DFT results

Compound	Symmetry	Case	Functional	Surface energy per unit area [J m⁻²]
MgGeAs2	I-42d	(103) surface	r²SCAN	0.75